DFT results

Zr₈ZnN₄ (space group P-1, No. 2), neutral native zinc interstitial, 26 atoms per supercell / PBEsol (remark: doubtful: it relaxed to a cell whose proportions differ from the given one's by over 8%) / near-Fermi-level density of states (DOS, window half-width ≈ 0.4 eV): 0.498 states/eV per atom